DFT results

PBEsol+SOC predicts that HfPo in #194 has a formation energy of -0.08 eV per atom.
DFT-r2SCAN predicts that Ca3ScPt4 in #123 has a formation energy of -1.04 eV per atom.
HSE06+D3(BJ) gives Sb4S3 in #166 (remark: doubtful: it includes the strain energy of another functional's geometry) a formation energy of -0.17 eV per atom.
SOGGA predicts that CsRbMg2SbP in #164 has a formation energy of -0.35 eV per atom.
BEEF-vdW predicts that Li2PdBr6 in R-3 has a formation energy of -1.01 eV per atom.
SCAN gives KLaTa2O6 in Fm-3m a formation energy of -3.05 eV per atom.
DFT-r2SCAN predicts that AuZrPO5 in C2/c has a formation energy of -2.40 eV per atom.
SOGGA gives LaInCuTeSe2 in #6 (remark: doubtful: it includes the strain energy of another functional's geometry) a formation energy of -0.78 eV per atom.
MACE-MPA-0 (machine-learned potential) gives La3Cu2Ge4 in #12 a formation energy of -0.74 eV per atom.
DFT-HSE06 gives Hf3Zr2C4N in #160 (remark: doubtful: it includes the strain energy of another functional's geometry) a formation energy of -1.24 eV per atom.
DFT (LDA) gives InZnI3 in C2/m a formation energy of -0.77 eV per atom.
DFT-r2SCAN gives InGaF6 in #148 a formation energy of -2.86 eV per atom.